Calculated properties

r²SCAN molecular dynamics run on initially adsorbate-free Cu(111) slab with H added at an areal density of 1.5 nm⁻², recoil ejection of CuH from the surface, kick along the outward normal to the group CuH as a whole with ligands that it shared with its neighbours, which has 9 Cu-Cu and 2 H-Cu bonds to the surface and whose Cu lies 0.96 Å below the highest atom, 0.66 nm² cell at 0 K, one trajectory after a recoil of 4.856 eV finished: restoring force on CuH at 145.28 fs = 0.50 eV/Å, restoring force on CuH at 192.39 fs = 0.26 eV/Å
DFT-PBEsol run on niobium at the coincidence-lattice interface of copper (111) with the nitrogen-terminated (0001) face of WC-type TaN, one solute atom per 0.66 nm², matched at 4:3 surface cells, rotated by 30°, TaN strained by -0.6% and -0.6% (remark: the same calculation in r2SCAN missed its lab check; an idealized interface, with no sites tried inside the TaN; may depend strongly on the coverage; the two sides sheared, so it depends on the coverage; the fracture surfaces are metastable) finished: solute-induced change in the work of separation per solute atom in the Rice-Wang model, solute on the Cu side after fracture (negative = embrittling) = 2.87 eV
LAK on r²SCAN geometries run on amorphous In-Zn-O with In:Zn = 2:1, O atom (bonded to 3 In and 1 Zn; 2.90 Å from the defect) at an O vacancy (charge 0; the missing O was bonded to 3 In; nearest metals In at 1.9 Å, In at 2.0 Å, In at 2.5 Å, Zn at 3.0 Å and Zn at 3.1 Å) (remark: such values missed their lab check; a learned potential made the glass) finished: electric quadrupole coupling constant C_Q of the O-17 nucleus = 1.39 MHz
r²SCAN+rVV10 run on freestanding ZrO2 membrane with (100) faces and 8 cation layers, derived from the tetragonal P42/nmc polymorph, indexed on a 3.6 × 3.6 × 5.2 Å cell, with 1 NH3 taken up on each face per 37 Å² cell (remark: not checked against measurements; it may have no barrier to the lower form; sensitive to the arrangement of H; only metastable) finished: magnitude of the vacuum potential step across the slab = 0.01 eV
DD-PBE0 on HSE06 geometries run on HfZrO4 (Pc), Sc on Hf's site next to Y on Hf's site, polar orthorhombic phase, Hf and Zr in alternate (001) planes, charge -1, spin 1/2, about C1 symmetry, nucleus: O with 1 Sc at 2.05 Å, 1 Zr at 2.14 Å, 1 O at 2.33 Å and 1 Y at 2.43 Å, with the most spin (remark: this charge is never the stable one) finished: isotropic part of the ¹⁷O hyperfine tensor = -45.5 MHz, electron–nuclear dipolar coupling constant T for ¹⁷O (A∥ = A_iso + 2T) = -83.6 MHz, oxygen-17 quadrupole coupling constant (QCC) = -9.26 MHz, local spin population from Voronoi analysis = 0.540 electrons
r²SCAN-D4//ωB97X-D3(BJ) run on the gas-phase protolysis Al(CH3)(NH2)Cl + NH3 → Al(NH2)2Cl + CH4 (remark: the same calculation in ωB97M-V missed its lab check on activation energies) finished: H(TS) − H(separated reactants) at 298 K on the singlet (S = 0) surface = 14.9 kJ/mol
DFT-r2SCAN run on wurtzite AlN (No. 186), H-Be pair (H_{i}–Be_{Al}), charge 0 (remark: such values missed their lab check) finished: initial-state N 1s core-level binding energy shift relative to the pristine crystal, averaged over 3 atoms at 1.9 Å from the defect center (lower value of 2 inequivalent site types at that distance) = -0.17 eV, initial-state ΔEB(N 1s) w.r.t. perfect crystal (one atom at r = 1.9 Å from defect center, higher-valued of 2 site types at this r) = 0.63 eV, initial-state N 1s BE shift vs. pristine bulk (one atom, 3.3 Å from defect center) = 0.14 eV, N 1s ΔBE (initial state, defective minus perfect crystal, 2-atom average at 3.7 Å from the defect center) = -0.08 eV
DFT-HSE06 run on Ta_W defect in freestanding single-layer 2H-WSe2 at −2% biaxial strain (remark: depends on the cell's size; not checked against measurements) finished: E_f (q = 0) relative to bcc Ta and bcc W = -0.54 eV
PBEsol + Kubo-Greenwood run on Co50Mo50 in the amorphous state, melt-quenched, begun with parallel moments, atoms at rest (remark: this method missed its lab check on glasses; a learned potential made the glass) finished: residual resistivity for spin along the initial magnetization, that channel alone = 220 μΩ cm, ρ0↓ with ↓ antiparallel to the starting moments = 220 μΩ cm
rev-vdW-DF2 run on reaction HfHCpN* → HfH(Cp)* + N* on Hf/N-terminated HfN(100) (remark: this method missed its lab check) finished: activation energy from the adsorbed reactant = 2.83 eV
binary-encounter-Bethe (BEB) theory on Hartree-Fock orbitals with an ωB97M-V threshold run on gaseous SnF4(NH3), name: amminetetrafluorotin (remark: this method missed its lab check) finished: peak total electron-impact ionisation cross-section = 9.01 Å²
DFT-HSE06 run on c-BAs, vacancy-Si pair (v_{B}–Si_{B}), in its lowest form at each charge (remark: not checked against measurements) finished: defect relaxation volume in charge state -1 at EF = E_VBM = 10.8 Å3, relaxation volume at charge -1, Fermi level at the bottom of the conduction band = 11.8 Å3, min. slope of formation energy vs. (001) biaxial tensile strain across orientational variants of the defect, q = -1, EF = VBM = -164 meV/%, largest (most positive) strain derivative of the formation energy among defect orientations, (001) biaxial tension, charge state -1, Fermi level at the valence band maximum = -117 meV/%, rate of change of the formation energy with uniaxial-stress tensile strain along [110], q = -1, Fermi energy at the valence band edge, lowest value over orientations = -114 meV/%, upper limit over orientations of the formation energy vs. tensile strain slope, uniaxial stress along [110], charge -1, Fermi energy at the valence band edge = -1 meV/%
DFT-r2SCAN run on hexagonal CdSe (No. 186), wurtzite structure, in tension along [2-1-10], other stresses relaxed finished: transverse strain ε⊥ orthogonal to [0001] and the load under an applied tensile strain of 23.1% = -16.7 %
LAK with a full core hole on r²SCAN geometries run on amorphous In-Zn-O with In:Zn = 1:2, O atom (neighbours Zn at 1.89 Å (which has 3 O), Zn at 2.07 Å (4 O), In at 2.29 Å (6 O), In at 2.32 Å (5 O); 2.3 Å from the defect) at an O vacancy (charge 0; the missing O was bonded to 5 Zn; nearest metals Zn at 1.7 Å, Zn at 1.8 Å, Zn at 2.0 Å, Zn at 2.1 Å and Zn at 2.5 Å), 1 eV broadening, energy scale calibrated to ZnO's measured peak (remark: such values missed their lab check; a learned potential made the glass; it may ionize in a larger cell) finished: O K-edge XANES onset energy at σ = 0.25 Mb = 531.41 eV, O K-edge XAS centroid (528–548 eV) = 538.26 eV, energy position of peak 1 of 3 in the O K-edge X-ray absorption near-edge structure = 533.4 eV, O K-edge photoabsorption peak location (no. 2 of 3) = 538.4 eV, hν at O K-edge XAS peak 3 of 3 = 544.1 eV
DD-r²SCAN run on 4H-SiC (P63mc), vacancy of Si next to interstitial H, in its lowest form at each charge (remark: the spin is unsure; not checked against measurements) finished: (0/-) acceptor level above the valence band = 1.64 eV, pressure coefficient of the (0/-1) charge transition level with respect to the valence band edge = -6 meV/GPa, shift per unit pressure of the (0/-1) trap depth measured from the conduction band edge, EC − ET = 9 meV/GPa
harmonic transition-state theory on r²SCAN+rVV10//rev-vdW-DF2 run on AlH(CH3)2* → AlH(CH3)* + CH3* step on a mixed Al/Co-terminated CoAl(110) slab carrying 6.6 co-adsorbed CO per nm², 0.91 nm² cell (remark: the same calculation in rev-vdW-DF2 missed its lab check on clean surfaces' barriers; the energy of spin polarization is rev-vdW-DF2's; the layer rearranges into a higher form than its reference, and a lower one may exist; the slab's lower magnetic state isn't used) finished: 200 °C forward rate constant, log10(k/s⁻¹) = 3.3, 300 °C forward rate constant, log10(k/s⁻¹) = 4.8, 400 °C forward rate constant, log10(k/s⁻¹) = 5.8, 300 °C reverse rate constant per site at unit coverages, log10(k/s⁻¹) = -0.3, log₁₀ of the reaction probability per gas-surface collision at 300 °C, without blocking by the layer = 0.0